crystal	symmetry	case	functional	result
C$_{14}$H$_{24}$Sn$_{2}$	C2/m	-	rVV10	computed band gap 4.3 eV
ordered GaAs$_{0.875}$Sb$_{0.125}$	I$\bar{4}$2m	-	MACE-MPA-0 (machine-learned potential)	atomic volume 24 Å³/atom
orthorhombic caesium lead bromide	-	-1.6% uniaxial strain along [010]	r2SCAN	largest Br–ligand distance in the first coordination shell 3.241 Å; mean transverse normal strain 0.598 %
TaPt$_{2}$Ni	I4/mmm	+1% uniaxial strain along [001]	r2SCAN	computed band gap 0.0 eV